{"compound": "interstitial O near the interface of amorphous Al2O3 on amorphous In3GaZn2O8", "system": "6.2 Å into the amorphous In3GaZn2O8 from interface 2, bonded to 1 In + 2 O at charge +2, bonded to 2 In + 1 Zn at charge -2", "method": "TASK", "remark": "one site in one model; a metastable level in HSE06; the glass itself may hold the carrier; the same calculation in HSE06 missed its lab check", "(+1/0) charge transition level above the a-In3GaZn2O8 VBM [eV]": 0.02}